First-principles data

With rev-vdW-DF2, we obtain for NH adsorbed on the Rh(111) surface with 7.9 preadsorbed NH per nm² (supercell area of 1.01 nm²) a shortest N–Rh bond length between adsorbate and surface of 1.96 Å and a N-H bond length of the adsorbed species of 1.03 Å.